Calculated properties

With r²SCAN+rVV10, we obtain for orthorhombic CsKSe₃ (#36) a calculated electronic band gap of 1.10 eV.
Calculations on monoclinic Ba₃AgCuO₅ (#15) with DFT-r2SCAN yield a calculated electronic band gap of 0.76 eV.
Calculations on hexagonal Hf₅Ge₃C (#193) with r²SCAN+rVV10 yield a calculated electronic band gap of 0.00 eV.
Calculations on monoclinic RhI₂Br (#12) with G0W0 with spin-orbit coupling yield a calculated electronic band gap of 1.97 eV.